Q: What does r2SCAN+U give for O49Ta2Ti22 in Pmm2?
A: The calculated density is 4.37 g/cm³ and the E_hull (compound itself excluded from the hull) is 38 meV per atom.

Q: What does r2SCAN give for IrRuY2 in P4/mmm?
A: The calculated density is 9.93 g/cm³, the E_hull (compound itself excluded from the hull) is 52 meV per atom, the E_coh is 6.01 eV atom⁻¹ and the DOS at the Fermi level is 0.44 per eV per atom.